{"compound": "AuSiAs", "space_group": "#160", "system": "+3% uniaxial deformation along [11-20], cell otherwise fixed", "method": "r2SCAN", "⟨d_NN⟩ [Å]": 2.338, "shortest Au–X distance (X in the first shell) [Å]": 2.318, "first-shell Au bond distance (max.) [Å]": 2.497}
{"compound": "In3Al2P2Sb3", "space_group": "R3m", "system": "on the lattice of In3Al2As2Sb3", "method": "r2SCAN", "⟨d_NN⟩ [Å]": 2.635, "⟨d⟩ from the P site to its 4 NNs [Å]": 2.582}
{"compound": "YLaSi2", "space_group": "#26", "system": "fixed CaLaSi2 cell", "method": "r2SCAN", "⟨d_NN⟩ [Å]": 2.809, "⟨d⟩ from the Y site to its 7 NNs [Å]": 3.155}
{"compound": "BeZnGe2As4", "space_group": "#82", "system": "+6.75% shear, axes [100] and [001]", "method": "HSE06", "⟨d_NN⟩ [Å]": 2.325, "shortest As–X distance (X in the first shell) [Å]": 2.239, "first-shell As bond distance (max.) [Å]": 2.477}
{"compound": "La2TaNbSe8", "space_group": "#5", "system": "fixed Lu2TaNbSe8 cell", "method": "r2SCAN", "⟨d_NN⟩ [Å]": 2.543, "⟨d⟩ from the La site to its 8 NNs [Å]": 2.968}
{"compound": "PdWP2", "space_group": "#194", "system": "fixed NiWP2 cell", "method": "r2SCAN", "⟨d_NN⟩ [Å]": 2.376, "⟨d⟩ from the Pd site to its 6 NNs [Å]": 2.374}
{"compound": "KCl2", "space_group": "#139", "system": "fixed RbCl2 cell", "method": "HSE06", "⟨d_NN⟩ [Å]": 2.694, "⟨d⟩ from the K site to its 5 NNs [Å]": 3.244}
{"compound": "Ga5PAs3Sb", "space_group": "#44", "system": "fixed Al5PAs3Sb cell", "method": "r2SCAN", "⟨d_NN⟩ [Å]": 2.467, "⟨d⟩ from the Ga site to its 4 NNs [Å]": 2.485}